We ran ωB97M-V//ωB97X-D3(BJ) on the gas-phase dissociation FeCp(NH2) → Fe(NH2) + Cp (remark: not checked against measurements; a ground state's spin is unsure) and found that its dissociation energy at 0 K is 3.83 eV.
When decomposition of adsorbed CHCHCCO to adsorbed CHCHC and adsorbed CO on the Ir(111) surface is calculated with rev-vdW-DF2 (remark: this method missed its lab check), the E_TS − E_IS, with the adsorbed reactant as initial state is 0.33 eV.